First-principles data

compound & symmetry & system & method & result \\
\hline
Er2SiBr2 & P-3m1 & - & r2SCAN+rVV10 & energy of formation -1.6 eV per atom \\
V5P3N & #193 & compare: mixture & RPBE against the same mixture relaxed again & energy in RPBE above the mixture of its competing phases 76 meV per atom \\
BaAu4Sn12 & #204 & - & r2SCAN meta-GGA & shear modulus 27 GPa; Young's modulus 72 GPa \\
CaScSb & I4/mmm & - & GGA-PBEsol & largest atomic moment 0.38 μB; magnetisation 0.09 T; size of the spin polarisation at Fermi level 44 %; lead of parallel spins over the best other order 4 meV per magnetic atom \\
indium monoxide (InO) & #139 & - & r2SCAN meta-GGA & computed band gap 1.1 eV \\
CrCd4Zn3Sn8Sb16 & I-4 & - & r2SCAN+rVV10 & energy of formation 0.0 eV per atom \\
ScWN3 & Cc & no spin & r2SCAN meta-GGA & energy of formation -1.1 eV per atom \\
ordered Mg0.25Cd0.75S & #215 & - & HSE06 hybrid DFT & computed band gap 2.6 eV \\
MnP-type platinum monogermanide & #62 & - & r2SCAN meta-GGA & elongation of the equilibrium shape 1.03; flatness of the equilibrium shape 1.16; share of the equilibrium shape on its main form of face 35 %; mean surface energy of the equilibrium shape 1.053 J/m²; formation energy of a 5 nm particle -0.332 eV per atom; sphericity of the equilibrium shape 0.93 \\
Ba4CaCu2Cr4F28 & C2 & - & r2SCAN+U & density 4.50 g/cm³; energy above competing phases 20 meV/atom \\
ordered Ba0.5Ca0.5O2 & #2 & - & evGW0 from r2SCAN & least direct gap by evGW0 6.23 eV \\
germanium ditelluride (GeTe2) & #122 & - & HSE06 with spin-orbit coupling where it matters, at 300 K & density-of-states mass of the holes in HSE06 0.40 mₑ \\